DFT results

Ta2NbWMo2 (010) (space group Cmm2) (6.9 Å thin film) was studied in DFT (PBEsol), where its average nearest-neighbor distance equals 2.723 Å, its extent of the slab's atomic coordinates along the surface normal equals 4.618 Å and its shortest interatomic contact equals 2.688 Å.

Within r2SCAN meta-GGA, Sn2GeSi9 (space group P31m) is found to have a calculated band-gap energy of 0.4 eV.